Calculated properties

With r2SCAN molecular dynamics, we obtain for the recoil ejection of HfBr2 from the surface of bromine-modified monoclinic HfO2(-111) (formerly bare, O substituted by 2 Br, 5.3 per nm²) (collective outward-normal kick to HfBr2, 3 Hf-Br and 1 Hf-O surface bonds, Hf 2.07 Å below the highest atom, 1.31 nm² cell, 0 K) (remark: not checked against measurements; it probably comes clear as an ion, and the cost of making it neutral is counted; may be off, as the trajectory didn't conserve energy well) an outward kinetic energy left to the HfBr3O once it has escaped (estimated after a recoil of 12.2 eV) of 0.15 eV.